Calculated properties

Ca6PtSb2 (P-62m) by r²SCAN+rVV10 -> Ca 3d partial density of states at the Fermi level per eV per Ca atom 0.34, Pt 5d partial density of states at the Fermi level per eV per Pt atom 0.050, Sb 5s partial density of states at the Fermi level per eV per Sb atom 0.008, Sb 5p partial density of states at the Fermi level per eV per Sb atom 0.16
yttrium monoselenide (P6₃/mmc, hexagonal) by hybrid DFT (HSE06) -> calculated VBM–CBM gap 0.0 eV; vs expt.: YSe (Fm-3m): band gap = 0 eV (a metal, no gap)
Sr₄MnRe₂O₁₂ (R3̄m, rhombohedral) by hybrid DFT (HSE06) -> calculated VBM–CBM gap 1.5 eV
Ba3LaAg4 (Pm) by DFT (r2SCAN) -> Ba 5d partial density of states at the Fermi level per eV per Ba atom 0.97, La 5d partial density of states at the Fermi level per eV per La atom 2.07, La 4f partial density of states at the Fermi level per eV per La atom 0.10, Ag 4d partial density of states at the Fermi level per eV per Ag atom 0.033
CuAu₂F₈ (P1̄, triclinic) by r²SCAN+rVV10 -> atomic volume 13 A^3/atom
Y6TcI10 (P-1) by r²SCAN+rVV10 -> energy above the hull (EAH) 0.0 meV/atom, atomization energy per atom 4.13 eV/atom, mass density 5.04 g/cm^3, E_form (SOC) -1.332 eV/atom
Ti₄GaSiN₂ (P6̄m2, hexagonal) by DFT (r2SCAN) -> absorptive part of the interband relative permittivity at 3 eV 13, absorptive part of the interband relative permittivity at 5 eV 11
Pb₅Al₃F₁₉ (I4cm, tetragonal) by DFT (r2SCAN) -> elastic constant C11 101 GPa, elastic constant C12 35.6 GPa, elastic constant C13 19.0 GPa, elastic constant C33 55.4 GPa, elastic constant C44 15.2 GPa, elastic constant C66 27.9 GPa
Ti₂(PO₄)₂(SeO₄) (Cc, monoclinic) by DFT (r2SCAN) -> electron effective mass m_e* at 11° from a 4.5 m_e, b-axis electron effective mass 8.0 m_e, electron effective mass m_e* at 11° from the (001) normal 11 m_e
Y₂Cr₂O₇ (I4₁/a, tetragonal) by r²SCAN+U -> principal EFG component V_zz at the Y site -14.5 ×10²¹ V/m², EFG asymmetry (Y) 0.31, principal EFG component V_zz at the Cr site -6.63 ×10²¹ V/m², EFG asymmetry (Cr) 0.84, magnitude of e²qQ/h at the Cr site 24.0 MHz, frequency of the uppermost Cr NQR line 13.4 MHz
Na₂MnCr₂Se₆ (C2/m, monoclinic) by DFT (r2SCAN) -> principal EFG component V_zz at the Na site -0.40 ×10²¹ V/m², EFG asymmetry (Na) 0.17, magnitude of e²qQ/h at the Na site 1.02 MHz, frequency of the uppermost Na NQR line 0.510 MHz, principal EFG component V_zz at the Mn site -1.18 ×10²¹ V/m², EFG asymmetry (Mn) 0.66
Sc₄Ni₂Pd (R3̄m, rhombohedral) by DFT (r2SCAN) -> E_f -0.5 eV/atom
Li₂NbI₆ (R3̄, rhombohedral) by r²SCAN+rVV10 -> atomic volume 33 A^3/atom
Sr₂Mg₂Zn₁₅ (R3̄m, rhombohedral) by DFT (r2SCAN) -> free-carrier plasma frequency 4.71 eV, root mean square (RMS) electron velocity on the Fermi surface 6.51 ×10⁵ m/s, resistivity–mean free path product (ρλ) 15.6 ×10⁻¹⁶ Ω m², min. plasma freq. 4.46 eV, plasma frequency along the direction where it is highest 4.82 eV, best-axis ρλ 15.1 ×10⁻¹⁶ Ω m²
Rb₂InSb₂ (C2/m, monoclinic) by r²SCAN+rVV10 -> principal EFG component V_zz at the In site 2.68 ×10²¹ V/m², EFG asymmetry (In) 0.85, magnitude of e²qQ/h at the In site 49.9 MHz, frequency of the uppermost In NQR line 7.81 MHz
Zr₃FeGe₂ (Pnma, orthorhombic) by DFT (r2SCAN) -> zirconium 4d occupation number per atom 3.1, DOS-weighted average of E − E_F over occupied Zr 4d states -1.95 eV, iron 3d occupation number per atom 6.8, DOS-weighted average of E − E_F over occupied Fe 3d states -2.25 eV, germanium 4s occupation number per atom 1.3, DOS-weighted average of E − E_F over occupied Ge 4s states -9.11 eV
RbTbCdTe₃ (Cmcm, orthorhombic) by r²SCAN+rVV10 -> bulk modulus 23 GPa
Rb₅Au₂OCl (Immm, orthorhombic) by r²SCAN+rVV10 -> average Rb Bader charge 0.79 e, average Au Bader charge -0.80 e, average O Bader charge -1.47 e, average Cl Bader charge -0.88 e
CrMn₃Ir₁₂ (P4/mmm, tetragonal) by DFT (r2SCAN) -> magnetic moment on the chromium atom 2.16 μB
Zr₄Co₃Rh (Pm, monoclinic) by DFT (r2SCAN) -> zirconium 4d occupation number per atom 3.1, DOS-weighted average of E − E_F over occupied Zr 4d states -2.26 eV, cobalt 3d occupation number per atom 7.9, DOS-weighted average of E − E_F over occupied Co 3d states -1.79 eV, rhodium 4d occupation number per atom 8.3, DOS-weighted average of E − E_F over occupied Rh 4d states -3.11 eV
Rb₅Pu₂F₁₂ (C2/m, monoclinic) by r²SCAN+U -> atomic volume 20 A^3/atom
Y₂Fe₃Ni (R3̄m, rhombohedral) by DFT (r2SCAN) -> magnitude of e²qQ/h at the Ni site 8.49 MHz, frequency of the uppermost Ni NQR line 4.24 MHz
LiVO₂F₂ (P2₁/c, monoclinic) by r²SCAN shifted to the HSE06 gap -> absorption threshold for vertical transitions at α = 1 μm⁻¹ 3.82 eV, calculated absorption onset relative to the band gap 0.09 eV, absorption threshold for vertical transitions at α = 10 μm⁻¹ 3.83 eV, α_direct at λ = 589 nm 0.00 per μm, ideal solar cell efficiency for a 0.5 μm thick absorber with direct absorption only 0.2 %
LaPd9Zn3 (C2/m) by DFT (r2SCAN) -> E_f -0.5 eV/atom
RbPaOS₂ (P2₁/m, monoclinic) by r²SCAN+rVV10 shifted to the HSE06 gap -> refractive index for 589 nm light polarised at an angle of 24° to the a-axis 2.03, refractive index at 40° from [001] at a wavelength of 589 nm 2.18, b-axis refractive index at 589 nm 2.35
TiNbPd4 (Pmmm) by DFT (r2SCAN) -> magnitude of e²qQ/h at the Nb site 28.4 MHz, frequency of the uppermost Nb NQR line 4.63 MHz
Ba₂AgZn (Amm2, orthorhombic) by DFT (r2SCAN) -> Ba 5d partial density of states at the Fermi level per eV per Ba atom 1.11, Ag 4d partial density of states at the Fermi level per eV per Ag atom 0.026, Zn 3d partial density of states at the Fermi level per eV per Zn atom 0.005
vanadium ditelluride (R3m, rhombohedral) by r²SCAN+SOC -> MAE per unit volume -2.49 MJ/m³, E_MCA -1.2 meV per magnetic atom
Hf₂Pd₂AlSb (I4̄2d, tetragonal) by DFT (r2SCAN) -> ∂E_g/∂p 8.4 meV/GPa, calculated dE_g/d ln V -1.13 eV, calculated hydrostatic deformation potential of the lowest direct gap (dE/d ln V) -1.20 eV, bulk modulus (K) 134 GPa
Hf₂Mn₃Ir (R3̄m, rhombohedral) by DFT (r2SCAN) -> bulk modulus 139 GPa
Mn3Ni7Ge2 (I4/mmm) by DFT (r2SCAN) -> slope of ln(magnetic moment) vs. ln(volume) 0.53, bulk modulus (K) 173 GPa
SrMg2In4Al (R-3m) by DFT (r2SCAN) -> indium 5s occupation number per atom 1.4, DOS-weighted average of E − E_F over occupied In 5s states -5.15 eV, indium 5p occupation number per atom 2.5, DOS-weighted average of E − E_F over occupied In 5p states -2.70 eV, aluminum 3p occupation number per atom 2.0, DOS-weighted average of E − E_F over occupied Al 3p states -4.24 eV